AuBaGeIn<sub>2</sub> (I4mm), on the lattice of BaAuAl2Ge by r2SCAN+D3(BJ) -> density of electronic states g(E) within roughly 0.2 eV on either side of the Fermi level 0.251 states/eV per atom
cubic antiperovskite Ba<sub>3</sub>NSn by DFT-PBEsol -> density of electronic states g(E) within roughly 0.2 eV on either side of the Fermi level 1.313 states/eV per atom, Drude ħω_p (rms average over x, y and z) 3.011 eV, (ρλ)_avg over directions 15.59 10⁻¹⁶ Ω m²
AgGa<sub>2</sub>LaZn (I-4m2) by DFT-HSE06 -> density of electronic states g(E) within roughly 0.2 eV on either side of the Fermi level 0.307 states/eV per atom
Au<sub>2</sub>Cu (I4/mmm) by TM -> density of electronic states g(E) within roughly 0.2 eV on either side of the Fermi level 0.275 states/eV per atom, avg. Fermi velocity v<sub>F</sub> 10.43 10⁵ m/s
Cd<sub>2</sub>Fe<sub>3</sub>Si (R-3m) by mBEEF -> density of electronic states g(E) within roughly 0.2 eV on either side of the Fermi level 0.494 states/eV per atom, DOS spin polarization near E<sub>F</sub> -26.45 %, largest on-site spin moment 2.548 Bohr magnetons
SrYGa (I4/mmm) by DFT-PBEsol -> density of electronic states g(E) within roughly 0.2 eV on either side of the Fermi level 0.411 states/eV per atom, Voigt–Reuss–Hill shear modulus 21.09 GPa, isotropic Young's modulus in the Voigt–Reuss–Hill (VRH) scheme 52.65 GPa, C11 69.89 GPa, C12 4.85 GPa, C13 24.79 GPa
C<sub>2</sub>SiW (P6<sub>3</sub>mc) by SCAN -> density of electronic states g(E) within roughly 0.2 eV on either side of the Fermi level 0.329 states/eV per atom
MoNbW<sub>4</sub> (C2/m), +3% uniaxial strain along [010] by DFT-r2SCAN -> density of electronic states g(E) within roughly 0.2 eV on either side of the Fermi level 0.372 states/eV per atom, strain energy E<sub>s</sub> 14.48 meV/atom, σ (uniaxial, tension positive) 9.411 GPa
Gd<sub>2</sub>InLa (P4/mmm) by PBEsol+SOC (remark: not the ground state) -> density of electronic states g(E) within roughly 0.2 eV on either side of the Fermi level 1.060 states/eV per atom, largest on-site spin moment 6.848 Bohr magnetons, max. abs. orbital moment on a single atom 0.062 Bohr magnetons
C<sub>4</sub>MoSiV<sub>2</sub> (P3m1), -1% biaxial strain in the (0001) plane by DFT-PBEsol -> density of electronic states g(E) within roughly 0.2 eV on either side of the Fermi level 0.515 states/eV per atom, strain energy E<sub>s</sub> 1.909 meV/atom, avg. in-plane stress (+ = tension) -2.680 GPa
Ba2Cd2Au4ZnCu (C222), on the lattice of Ba2Cd2Au4ZnAg by DFT (LDA) (remark: doubtful) -> density of electronic states g(E) within roughly 0.2 eV on either side of the Fermi level 0.379 states/eV per atom
ordered ScZn<sub>2</sub>Al<sub>0.5</sub>Ga<sub>1.5</sub> (C222), on the lattice of Y2Zn4AlGa3 by DFT-HSE06 -> density of electronic states g(E) within roughly 0.2 eV on either side of the Fermi level 0.210 states/eV per atom
Ag<sub>2</sub>MgSe<sub>4</sub>Si (I-42m) by DFT-r2SCAN -> density of electronic states g(E) within roughly 0.2 eV on either side of the Fermi level 0.013 states/eV per atom
CaGe<sub>2</sub>Zn<sub>2</sub> (I4/mmm) by LDA (VWN) -> density of electronic states g(E) within roughly 0.2 eV on either side of the Fermi level 0.310 states/eV per atom
NbCu (Cmcm) by DFT (LDA) -> density of electronic states g(E) within roughly 0.2 eV on either side of the Fermi level 0.685 states/eV per atom
B11 AuTi (P4/nmm), +1.6% uniaxial strain along [001] by rMS-RPBEl -> density of electronic states g(E) within roughly 0.2 eV on either side of the Fermi level 0.514 states/eV per atom, avg. Fermi velocity v<sub>F</sub> 4.373 10⁵ m/s, strain energy E<sub>s</sub> 1.348 meV/atom, σ (uniaxial, tension positive) 1.757 GPa
HfInNZr (P-3m1) by DFT-HSE06 -> density of electronic states g(E) within roughly 0.2 eV on either side of the Fermi level 0.315 states/eV per atom
WC-type molybdenum phosphide, +1.5% biaxial strain in the (0001) plane, other dimensions held by optB88-vdW -> density of electronic states g(E) within roughly 0.2 eV on either side of the Fermi level 0.461 states/eV per atom, avg. Fermi velocity v<sub>F</sub> 5.413 10⁵ m/s, Drude ħω_p (rms average over x, y and z) 5.103 eV, in-plane Drude plasma frequency 4.843 eV, intraband plasma frequency ω<sub>p</sub> (E ∥ c) 5.585 eV, (ρλ)_avg over directions 11.58 10⁻¹⁶ Ω m²
HfInNbTi (P4mm) by r2SCAN+SOC -> density of electronic states g(E) within roughly 0.2 eV on either side of the Fermi level 0.919 states/eV per atom, avg. Fermi velocity v<sub>F</sub> 3.469 10⁵ m/s
Sb<sub>3</sub>Se<sub>2</sub> (R-3m), -2.4% biaxial strain in the (0001) plane by DFT-PBEsol -> density of electronic states g(E) within roughly 0.2 eV on either side of the Fermi level 0.546 states/eV per atom, avg. in-plane stress (+ = tension) -1.520 GPa
palladium ditelluride (Pnnm) by LAK -> density of electronic states g(E) within roughly 0.2 eV on either side of the Fermi level 0.513 states/eV per atom
PdCuGa2 (Fm-3m) by DFT (LDA) -> density of electronic states g(E) within roughly 0.2 eV on either side of the Fermi level 0.215 states/eV per atom, avg. Fermi velocity v<sub>F</sub> 11.55 10⁵ m/s
AlGaHgSc (Pmmm) by DFT (LDA) -> density of electronic states g(E) within roughly 0.2 eV on either side of the Fermi level 0.331 states/eV per atom, avg. Fermi velocity v<sub>F</sub> 7.569 10⁵ m/s
Au<sub>2</sub>GeZn (Fm-3m) by DFT-PBEsol -> density of electronic states g(E) within roughly 0.2 eV on either side of the Fermi level 0.457 states/eV per atom, avg. Fermi velocity v<sub>F</sub> 8.752 10⁵ m/s, Drude ħω_p (rms average over x, y and z) 8.078 eV, (ρλ)_avg over directions 7.486 10⁻¹⁶ Ω m²
Cu<sub>3</sub>Mn (R-3m) by DFT-PBEsol (remark: not the ground state) -> density of electronic states g(E) within roughly 0.2 eV on either side of the Fermi level 0.618 states/eV per atom, avg. Fermi velocity v<sub>F</sub> 3.817 10⁵ m/s, DOS spin polarization near E<sub>F</sub> -26.19 %, C11 264.5 GPa, C12 117.9 GPa, C13 66.24 GPa
Ni<sub>2</sub>Ru<sub>3</sub> (R-3m) by rev-vdW-DF2 -> density of electronic states g(E) within roughly 0.2 eV on either side of the Fermi level 1.486 states/eV per atom
Cu<sub>3</sub>GeSr<sub>2</sub> (R-3m), on the lattice of Sr2Pd3Ge by DFT-r2SCAN -> density of electronic states g(E) within roughly 0.2 eV on either side of the Fermi level 0.400 states/eV per atom, Drude ħω_p (rms average over x, y and z) 4.873 eV, in-plane Drude plasma frequency 4.345 eV, intraband plasma frequency ω<sub>p</sub> (E ∥ c) 5.785 eV, (ρλ)_avg over directions 14.91 10⁻¹⁶ Ω m², resistivity–mean free path product in the basal plane 18.17 10⁻¹⁶ Ω m²
LuPSeZr (R3m) by LAK -> density of electronic states g(E) within roughly 0.2 eV on either side of the Fermi level 0.274 states/eV per atom, avg. Fermi velocity v<sub>F</sub> 3.201 10⁵ m/s
ordered Sn<sub>0.375</sub>Ge<sub>0.25</sub>Si<sub>0.375</sub> (P3m1) by r2SCAN+rVV10 -> density of electronic states g(E) within roughly 0.2 eV on either side of the Fermi level 0.150 states/eV per atom
Rh<sub>3</sub>TiY<sub>2</sub> (P4/mmm), on the lattice of Sc2TiRh3 by DFT (LDA) -> density of electronic states g(E) within roughly 0.2 eV on either side of the Fermi level 0.670 states/eV per atom
NbTiGe (I4/mmm) by DFT-r2SCAN -> density of electronic states g(E) within roughly 0.2 eV on either side of the Fermi level 0.581 states/eV per atom
CaGaSr (P4/nmm) by HSEsol -> density of electronic states g(E) within roughly 0.2 eV on either side of the Fermi level 0.698 states/eV per atom